DFT results

orthorhombic Hf$_3$B$_4$ (Immm) | DFT-r2SCAN | volume per atom: 12 Å3/atom
tetragonal GePb$_3$ (I$\bar{4}$2d) | DFT-PBEsol | volume per atom: 36 Å3/atom
orthorhombic Ta$_3$V$_2$W (Cmmm) | DFT-HSE06 | volume per atom: 16 Å3/atom
NbRuIrCo (Pmmm), at 3 GPa | DFT-r2SCAN | volume per atom: 14 Å3/atom
PbWS4 (P1) | vdW-DF-C09 | volume per atom: 21 Å3/atom
orthorhombic HfRhNiCu (Pmmm), +1.6% equibiaxial strain in (001) | WC | volume per atom: 14 Å3/atom
Y2AlN3 (Immm) | DFT-r2SCAN | volume per atom: 13 Å3/atom
hexagonal W$_3$Se$_2$Te$_4$ (P$\bar{6}$m2) | r2SCAN+rVV10 | volume per atom: 25 Å3/atom
BaSrSnS4 (Ama2) | DFT-r2SCAN | volume per atom: 29 Å3/atom
orthorhombic ordered GaP$_{0.75}$Sb$_{0.25}$ (Amm2) | DFT-r2SCAN | volume per atom: 22 Å3/atom
hexagonal Ta$_4$Cu$_3$ (P6/mmm) | SevenNet-l3i5 (machine-learned potential) | volume per atom: 15 Å3/atom
hexagonal SrPdO$_3$ (P6$_3$22) | rMS-RPBEl | volume per atom: 16 Å3/atom